Simulation summary

Calculations on an O atom (bonded to 1 Ga and 2 Zn; 3.75 Å from the defect) at an O vacancy (charge +2; the missing O was bonded to 2 Ga and 1 Zn; nearest metals Zn at 2.0 Å, Ga at 2.4 Å, Ga at 3.0 Å, Zn at 3.5 Å and In at 3.6 Å) in amorphous In-Ga-Zn oxide (In:Ga:Zn = 1:4:1) with r2SCAN (remark: such values missed their lab check; a learned potential made the glass) yield a quadrupole coupling C_Q of ¹⁷O of 4.55 MHz and a field-gradient asymmetry η of 0.52.

With LAK on r2SCAN geometries, we obtain for an O atom (bonded to 2 Ga and 1 Zn; 3.63 Å from the defect) at interstitial H (charge -1; as a hydroxyl; nearest metals In at 2.3 Å, Zn at 2.3 Å, Zn at 2.6 Å, In at 2.7 Å and In at 2.8 Å) in amorphous In-Ga-Zn oxide (In:Ga:Zn = 3:1:1) (remark: such values missed their lab check; a learned potential made the glass; it may ionize in a larger cell; metals trap two of the electrons, and in HSE06 such forms are almost never as stable as charge +1) a quadrupole coupling C_Q of ¹⁷O of 3.63 MHz.

With r2SCAN, we obtain for an O atom (bonded to 2 In and 1 Ga; 1.54 Å from the defect) at interstitial H (charge -1; as a hydroxyl; nearest metals Ga at 2.4 Å, Ga at 2.6 Å, Ga at 2.6 Å, In at 2.7 Å and In at 3.4 Å) in a-In-Ga-O (cation ratio In:Ga = 1:1) (remark: such values missed their lab check; a learned potential made the glass; metals trap two of the electrons, and in HSE06 such forms are almost never as stable as charge +1) a quadrupole coupling C_Q of ¹⁷O of 3.35 MHz and a field-gradient asymmetry η of 0.49.

Calculations on an O atom (bonded to 2 In and 1 Ga at 1.88 to 2.13 Å) in amorphous In-Ga-Zn oxide (In:Ga:Zn = 4:1:1) (defect-free, quenched sample 5) with r2SCAN with semicore states (remark: such values missed their lab check; a learned potential made the glass) yield a quadrupole coupling C_Q of ¹⁷O of 5.46 MHz.

With HSE06 on r2SCAN geometries, we obtain for an O atom (bonded to 4 Zn; 3.91 Å from the defect) at interstitial H (charge -1; as H on metal; nearest metals Ga at 1.5 Å, Zn at 2.8 Å, Zn at 2.9 Å, Ga at 3.1 Å and Ga at 3.2 Å) in amorphous Ga-Zn oxide (Ga:Zn = 1:1) (remark: such values missed their lab check; a learned potential made the glass; usually not the lowest form at this charge) a quadrupole coupling C_Q of ¹⁷O of 2.29 MHz.

Calculations on an O atom (bonded to 3 In at 2.03 to 2.14 Å) in a-In-Ga-O (cation ratio In:Ga = 1:2) (sample 7, generated by quenching, no defect introduced) with LAK on r2SCAN geometries (remark: such values missed their lab check; a learned potential made the glass) yield a quadrupole coupling C_Q of ¹⁷O of 4.24 MHz.

With HSE06 on r2SCAN geometries, we obtain for an O atom (bonded to 3 Ga; 3.12 Å from the defect) at interstitial H (charge -1; as a hydroxyl; nearest metals Ga at 2.3 Å, Ga at 2.4 Å, Ga at 2.6 Å, Ga at 2.7 Å and Zn at 3.1 Å) in amorphous Ga-Zn oxide (Ga:Zn = 5:1) (remark: such values missed their lab check; a learned potential made the glass; metals trap two of the electrons) a quadrupole coupling C_Q of ¹⁷O of 5.62 MHz.

Calculations on an O atom (bonded to 2 Ga and 1 Zn; to 2 Ga and 2 Zn without the defect; 3.05 Å from the defect) at an O vacancy (charge 0; the missing O was bonded to 2 Ga and 2 Zn; nearest metals Ga at 1.6 Å, Ga at 1.8 Å, Zn at 2.5 Å, Zn at 2.6 Å and Zn at 2.8 Å) in a-Ga-Zn-O (cation ratio Ga:Zn = 2:1) with HSE06 on r2SCAN geometries (remark: such values missed their lab check; a learned potential made the glass) yield a quadrupole coupling C_Q of ¹⁷O of 2.68 MHz.

Calculations on an O atom (bonded to 1 In, 1 Ga and 2 Zn; 3.12 Å from the defect) at an O vacancy (charge +2; the missing O was bonded to 1 In and 2 Zn; nearest metals Zn at 2.0 Å, In at 2.2 Å, Zn at 2.4 Å, Ga at 2.7 Å and Ga at 2.7 Å) in glassy InGaZnO4 with HSE06 on r2SCAN geometries (remark: such values missed their lab check; a learned potential made the glass) yield a quadrupole coupling C_Q of ¹⁷O of -2.49 MHz.

With LAK on r2SCAN geometries, we obtain for an O atom (bonded to 1 In, 1 Ga and 1 Zn; 2.64 Å from the defect) at an O vacancy holding two H (charge 0; as two H on metals; the missing O was bonded to 2 Ga and 1 Zn; nearest metals Ga at 1.7 Å, Zn at 2.6 Å, Ga at 2.6 Å, Ga at 3.1 Å and Ga at 3.1 Å) in amorphous In-Ga-Zn oxide (In:Ga:Zn = 1:2:1) (remark: such values missed their lab check; a learned potential made the glass; includes a lasting rearrangement of the glass) a quadrupole coupling C_Q of ¹⁷O of 5.02 MHz.

Calculations on an O atom (bonded to 3 Ga; 2.79 Å from the defect) at an O vacancy (charge 0; the missing O was bonded to 3 Ga; nearest metals Ga at 1.7 Å, Ga at 2.2 Å, Ga at 2.2 Å, Ga at 3.4 Å and Ga at 3.5 Å) in a-In-Ga-O (cation ratio In:Ga = 1:5) with LAK on r2SCAN geometries (remark: such values missed their lab check; a learned potential made the glass; includes a lasting rearrangement of the glass) yield a quadrupole coupling C_Q of ¹⁷O of 4.30 MHz.

With LAK on r2SCAN geometries, we obtain for an O atom (bonded to 2 In and 1 Ga; 3.26 Å from the defect) (the lower in coupling of 2 such) at two interstitial H from a split H2 (charge 0; as one H on metal and a hydroxyl; the metals nearest to either H are In at 1.9 Å, In at 2.4 Å, Ga at 2.4 Å, In at 2.5 Å and In at 2.9 Å) in a-In-Ga-O (cation ratio In:Ga = 3:1) (remark: such values missed their lab check; a learned potential made the glass) a quadrupole coupling C_Q of ¹⁷O of 3.68 MHz.